First-principles data

With transition-state theory on CCSD(T)//PBE0-D3(BJ), we obtain for the gas-phase reaction IrI3 + NH3 → IrI2(NH2) + HI (remark: not checked against measurements; a ground state's spin is unsure; the program warned about an electronic state; the products need a change of spin; the barrier from the reactants' complex may be much higher) a log10(k′/s⁻¹), with k′ the pseudo-first-order rate constant at 100 Pa co-reactant and 200 °C of -3.8, a log10(k′/s⁻¹), with k′ the pseudo-first-order rate constant at 100 Pa co-reactant and 300 °C of -2.7 and a log10(k′/s⁻¹), with k′ the pseudo-first-order rate constant at 100 Pa co-reactant and 400 °C of -1.8.
With transition-state theory on ωB97M-V//PBE0-D3(BJ), we obtain for the gas-phase reaction Mo(iPr-amd)3 + NH3 → Mo(NH2)(iPr-amd)2 + HiPr-amd (iPr-amd: N,N'-diisopropylacetamidinato) (remark: not checked against measurements; the saddle lies below the separated products; a ground state's spin is unsure; the barrier from the reactants' complex may be much higher) a log10(k′/s⁻¹), with k′ the pseudo-first-order rate constant at 100 Pa co-reactant and 200 °C of -2.8, a log10(k′/s⁻¹), with k′ the pseudo-first-order rate constant at 100 Pa co-reactant and 300 °C of -0.4 and a log10(k′/s⁻¹), with k′ the pseudo-first-order rate constant at 100 Pa co-reactant and 400 °C of 0.0.
Calculations on the gas-phase reaction Mg(OtBu)2 + NH3 → Mg(NH2)(OtBu) + tBuOH with transition-state theory on CCSD(T)//PBE0-D3(BJ) (remark: not checked against measurements; the saddle lies below the separated products; the reactants first form a complex; the barrier from the reactants' complex may be much higher) yield a log10(k′/s⁻¹), with k′ the pseudo-first-order rate constant at 100 Pa co-reactant and 200 °C of 2.4, a log10(k′/s⁻¹), with k′ the pseudo-first-order rate constant at 100 Pa co-reactant and 300 °C of 3.6 and a log10(k′/s⁻¹), with k′ the pseudo-first-order rate constant at 100 Pa co-reactant and 400 °C of 4.6.